Calculated properties

formula  space group  method  result
CeCoH6  R-3m  DFT (r2SCAN)  average volume per atom 8 Å^3/atom
Tl<sub>2</sub>CuZnF<sub>6</sub>  I4/mmm  DFT (r2SCAN)  total magnetic moment per atom 0.0 μB per atom
Hf<sub>4</sub>Fe<sub>2</sub>In<sub>5</sub>  P2/m  DFT (r2SCAN)  DOS at E<sub>F</sub> with SOC 0.41 per eV per atom
CuGeF5  Immm  DFT (r2SCAN)  average volume per atom 13 Å^3/atom
Ca2IrC2  P-3m1  DFT (r2SCAN)  formation enthalpy -0.4 eV atom⁻¹
La<sub>2</sub>MgPd<sub>3</sub>Sn<sub>4</sub>  P-4m2  DFT (r2SCAN)  La-5d N(E<sub>F</sub>) per eV per La atom 0.55; La-4f N(E<sub>F</sub>) per eV per La atom 0.098; Pd-4d N(E<sub>F</sub>) per eV per Pd atom 0.21; Sn-5s N(E<sub>F</sub>) per eV per Sn atom 0.050; Sn-5p N(E<sub>F</sub>) per eV per Sn atom 0.38
Ca3YMg4  P4/mmm  DFT (r2SCAN)  bandwidth of hyperbolic dispersion 0.00 eV; interband ε<sub>2</sub> averaged over 800–2500 nm 20
Ca<sub>4</sub>SbS<sub>2</sub>  Cmcm  r2SCAN+rVV10  mean Bader basin volume V<sub>Bader</sub> of Ca 15.4 Å³; mean Bader basin volume V<sub>Bader</sub> of Sb 53.8 Å³; mean Bader basin volume V<sub>Bader</sub> of S 34.3 Å³
K2CaNiF6  Fm-3m  r2SCAN+U  energy above the convex hull 21 meV per atom; theoretical density 3.25 g/cm³
Sc4Sb2AsSe  P2/m  DFT (r2SCAN)  ratio of absorption cross-section to particle volume for a small sphere suspended in water at wavelengths of 400 to 700 nm 13 μm²/μm³; ratio of absorption cross-section to particle volume for a small sphere suspended in water at wavelengths of 700 to 1350 nm 6.8 μm²/μm³
Mg<sub>2</sub>HfSnN<sub>4</sub>  P2/m  hybrid DFT (HSE06)  calculated E<sub>gap</sub> 2.8 eV
Li<sub>2</sub>SrOs<sub>2</sub>O<sub>7</sub>  I4/mmm  hybrid DFT (HSE06)  calculated minimum direct band gap 2.38 eV
ordered Mg<sub>0.5</sub>Zn<sub>0.5</sub>Sn  P4/mmm  DFT (r2SCAN)  DOS at E<sub>F</sub> with SOC 0.38 per eV per atom
Sr<sub>8</sub>AgSn<sub>2</sub>  C2/m  DFT (r2SCAN)  average volume per atom 40 Å^3/atom
La<sub>2</sub>Ni<sub>5</sub>Ir<sub>5</sub>  Pmmm  DFT (r2SCAN)  C<sub>44</sub> 69.6 GPa; C<sub>55</sub> 90.0 GPa; C<sub>66</sub> 89.7 GPa
Gd<sub>3</sub>Ni<sub>6</sub>Al<sub>2</sub>  Im-3m  DFT (r2SCAN)  μ_0M_s 1.48 T; DOS spin polarization at E<sub>F</sub> 32 %